DFT results

## InSc<sub>4</sub>SbO (space group Cmcm)
r2SCAN results
magnitude of the Sb quadrupole coupling constant: 45.4 MHz
highest NQR transition frequency for Sb: 13.6 MHz
oxygen electric field gradient (V<sub>zz</sub>): 3.28 ×10²¹ V/m²
O quadrupolar asymmetry parameter η<sub>Q</sub>: 0.01
magnitude of the O quadrupole coupling constant: 2.03 MHz
highest NQR transition frequency for O: 0.610 MHz

## Al<sub>2</sub>Ca<sub>2</sub>SrGe<sub>2</sub> (space group Immm)
r2SCAN results
magnitude of the Ca quadrupole coupling constant: 0.637 MHz
highest NQR transition frequency for Ca: 0.136 MHz
aluminum electric field gradient (V<sub>zz</sub>): -0.98 ×10²¹ V/m²
Al quadrupolar asymmetry parameter η<sub>Q</sub>: 0.47
magnitude of the Al quadrupole coupling constant: 3.46 MHz
highest NQR transition frequency for Al: 0.999 MHz

## Ga<sub>8</sub>Cu<sub>3</sub>Mo<sub>2</sub> (space group I-43d)
r2SCAN results
magnitude of the Cu quadrupole coupling constant: 36.1 MHz
highest NQR transition frequency for Cu: 18.1 MHz

## GaPdTb (space group Pnma)
r2SCAN results
magnitude of the Ga quadrupole coupling constant: 27.8 MHz
highest NQR transition frequency for Ga: 13.9 MHz

## C<sub>6</sub>H<sub>11</sub>NO (space group C2/c)
r²SCAN+rVV10 results
magnitude of the N quadrupole coupling constant: 3.44 MHz
highest NQR transition frequency for N: 2.95 MHz

## C4H6BF4LiO2 (space group P212121)
r²SCAN+rVV10 results
magnitude of the B quadrupole coupling constant: 0.425 MHz
highest NQR transition frequency for B: 0.213 MHz

## IrMg<sub>2</sub>CuO<sub>6</sub> (space group P2<sub>1</sub>/c)
r²SCAN+U results
magnitude of the Mg quadrupole coupling constant: 7.26 MHz
highest NQR transition frequency for Mg: 2.09 MHz

## MgLi<sub>2</sub>SbS<sub>4</sub> (space group Imma)
r2SCAN results
magnitude of the Sb quadrupole coupling constant: 117 MHz
highest NQR transition frequency for Sb: 34.4 MHz

## CrBiO<sub>3</sub> (space group R-3c)
r²SCAN+U results
magnitude of the Cr quadrupole coupling constant: 2.52 MHz
highest NQR transition frequency for Cr: 1.26 MHz
oxygen electric field gradient (V<sub>zz</sub>): 2.56 ×10²¹ V/m²
O quadrupolar asymmetry parameter η<sub>Q</sub>: 0.18
magnitude of the O quadrupole coupling constant: 1.58 MHz
highest NQR transition frequency for O: 0.471 MHz

## CdSnSbAs (space group Cc)
r²SCAN+rVV10 results
magnitude of the Sb quadrupole coupling constant: 327 MHz
highest NQR transition frequency for Sb: 91.6 MHz
arsenic electric field gradient (V<sub>zz</sub>): -14.5 ×10²¹ V/m²
As quadrupolar asymmetry parameter η<sub>Q</sub>: 0.78
magnitude of the As quadrupole coupling constant: 109 MHz
highest NQR transition frequency for As: 59.6 MHz

## TaCr<sub>2</sub>Na<sub>2</sub>Se<sub>6</sub> (space group C2/m)
r2SCAN results
magnitude of the Cr quadrupole coupling constant: 4.06 MHz
highest NQR transition frequency for Cr: 2.28 MHz
tantalum electric field gradient (V<sub>zz</sub>): 10.7 ×10²¹ V/m²
Ta quadrupolar asymmetry parameter η<sub>Q</sub>: 0.65
magnitude of the Ta quadrupole coupling constant: 817 MHz
highest NQR transition frequency for Ta: 167 MHz

## C14H12BBrF4O2 (space group P-1)
r²SCAN+rVV10 results
magnitude of the Br quadrupole coupling constant: 548 MHz
highest NQR transition frequency for Br: 286 MHz

## Sr2Pd4ZnSb3 (space group P-4m2)
r2SCAN results
magnitude of the Zn quadrupole coupling constant: 10.3 MHz
highest NQR transition frequency for Zn: 3.08 MHz

## TiCrGaC (space group P-6m2)
r2SCAN results
magnitude of the Cr quadrupole coupling constant: 3.59 MHz
highest NQR transition frequency for Cr: 1.80 MHz
carbon electric field gradient (V<sub>zz</sub>): 0.17 ×10²¹ V/m²
C quadrupolar asymmetry parameter η<sub>Q</sub>: 0.00

## La2NiPd4Ga3 (space group P-4m2)
r2SCAN results
magnitude of the Ni quadrupole coupling constant: 3.13 MHz
highest NQR transition frequency for Ni: 1.57 MHz

## Ga<sub>2</sub>CuIrLa (space group P4/nmm)
r2SCAN results
magnitude of the Cu quadrupole coupling constant: 4.21 MHz
highest NQR transition frequency for Cu: 2.11 MHz

## PdRb<sub>2</sub>Br<sub>4</sub>Cl<sub>2</sub> (space group I4/mmm)
r²SCAN+rVV10 results
magnitude of the Br quadrupole coupling constant: 417 MHz
highest NQR transition frequency for Br: 209 MHz
chlorine electric field gradient (V<sub>zz</sub>): 26.1 ×10²¹ V/m²
Cl quadrupolar asymmetry parameter η<sub>Q</sub>: 0.00
magnitude of the Cl quadrupole coupling constant: 51.5 MHz
highest NQR transition frequency for Cl: 25.7 MHz

## La5PdIn2 (space group Pbam)
r2SCAN results
magnitude of the In quadrupole coupling constant: 130 MHz
highest NQR transition frequency for In: 21.5 MHz

## BaMgZnAl2 (space group Imm2)
r2SCAN results
magnitude of the Mg quadrupole coupling constant: 3.50 MHz
highest NQR transition frequency for Mg: 0.957 MHz
zinc electric field gradient (V<sub>zz</sub>): 2.03 ×10²¹ V/m²
Zn quadrupolar asymmetry parameter η<sub>Q</sub>: 0.29
magnitude of the Zn quadrupole coupling constant: 5.99 MHz
highest NQR transition frequency for Zn: 1.77 MHz

## RuOF (space group P2<sub>1</sub>/c)
r2SCAN results
magnitude of the O quadrupole coupling constant: 4.19 MHz
highest NQR transition frequency for O: 1.23 MHz
fluorine electric field gradient (V<sub>zz</sub>): 11.2 ×10²¹ V/m²
F quadrupolar asymmetry parameter η<sub>Q</sub>: 0.98

## AlTiPt<sub>2</sub> (space group C2/m)
r2SCAN results
magnitude of the Al quadrupole coupling constant: 6.15 MHz
highest NQR transition frequency for Al: 1.69 MHz

## RhCuCaF<sub>6</sub> (space group P4<sub>2</sub>nm)
r2SCAN results
magnitude of the Cu quadrupole coupling constant: 5.45 MHz
highest NQR transition frequency for Cu: 3.05 MHz
rhodium electric field gradient (V<sub>zz</sub>): 3.42 ×10²¹ V/m²
Rh quadrupolar asymmetry parameter η<sub>Q</sub>: 0.06

## BiPd<sub>4</sub>Ba<sub>2</sub>As<sub>3</sub> (space group P-4m2)
r2SCAN results
magnitude of the Bi quadrupole coupling constant: 652 MHz
highest NQR transition frequency for Bi: 109 MHz

## orthorhombic Ba1 Co1 Nd2 O5 (space group Immm, orthorhombic)
r²SCAN+U results
magnitude of the Co quadrupole coupling constant: 120 MHz
highest NQR transition frequency for Co: 25.4 MHz

## ordered Rb<sub>0.5</sub>K<sub>0.5</sub>BaBr<sub>3</sub> (space group R3)
r²SCAN+rVV10 results
magnitude of the K quadrupole coupling constant: 0.820 MHz
highest NQR transition frequency for K: 0.410 MHz

## InNiMg<sub>4</sub> (space group Immm)
r2SCAN results
magnitude of the In quadrupole coupling constant: 77.7 MHz
highest NQR transition frequency for In: 12.0 MHz

## ScNiSn2 (space group Cmcm)
r2SCAN results
magnitude of the Ni quadrupole coupling constant: 5.82 MHz
highest NQR transition frequency for Ni: 3.04 MHz

## Ba2YbTaO6 (space group Fm-3m)
r2SCAN results
magnitude of the Ta quadrupole coupling constant: 49.1 MHz
highest NQR transition frequency for Ta: 10.5 MHz
oxygen electric field gradient (V<sub>zz</sub>): -0.38 ×10²¹ V/m²
O quadrupolar asymmetry parameter η<sub>Q</sub>: 0.76
magnitude of the O quadrupole coupling constant: 0.235 MHz
highest NQR transition frequency for O: 0.065 MHz

## KMgInCl4 (space group P21/m)
r²SCAN+rVV10 results
magnitude of the Mg quadrupole coupling constant: 2.47 MHz
highest NQR transition frequency for Mg: 0.678 MHz
indium electric field gradient (V<sub>zz</sub>): -1.63 ×10²¹ V/m²
In quadrupolar asymmetry parameter η<sub>Q</sub>: 0.64
magnitude of the In quadrupole coupling constant: 30.5 MHz
highest NQR transition frequency for In: 4.91 MHz

## ScLaTe<sub>3</sub> (space group Pnma)
r²SCAN+rVV10 results
magnitude of the Sc quadrupole coupling constant: 6.84 MHz
highest NQR transition frequency for Sc: 1.44 MHz

## Ga<sub>2</sub>ZnIr<sub>2</sub>NiHf<sub>3</sub> (space group Amm2)
r2SCAN results
magnitude of the Zn quadrupole coupling constant: 7.57 MHz
highest NQR transition frequency for Zn: 2.22 MHz
gallium electric field gradient (V<sub>zz</sub>): 3.60 ×10²¹ V/m²
Ga quadrupolar asymmetry parameter η<sub>Q</sub>: 0.68
magnitude of the Ga quadrupole coupling constant: 14.9 MHz
highest NQR transition frequency for Ga: 8.00 MHz

## Ru<sub>2</sub>ZnSr<sub>6</sub>O<sub>12</sub> (space group C2/m)
r2SCAN results
magnitude of the Ru quadrupole coupling constant: 9.88 MHz
highest NQR transition frequency for Ru: 2.72 MHz